Calculated properties

PBEsol + dilute-defect thermodynamics run on ZrAl (Cmcm, No. 63), one extra Zr atom, having taken the site of one Al, which it pushed off (remark: not checked against measurements; may depend on the cell's size) finished: effective defect formation energy in the stoichiometric compound at low temperature = 3.38 eV
DFT-r2SCAN run on AlN (P6₃mc, No. 186), cleavage fracture on a (101̄0) plane decorated with Zn_Al substitutional defects, wurtzite structure, 1.62 Zn per nm² or 1 per 4 primitive cells of the plane, neutral cell, cut between atomic planes 1.79 Å apart, with Al and N outermost on both sides, with Zn on the relaxed surface after cleaving (remark: may depend on the slab's thickness; may be a surface state) finished: E_vac − E_HOMO for the surface with Zn = 5.61 eV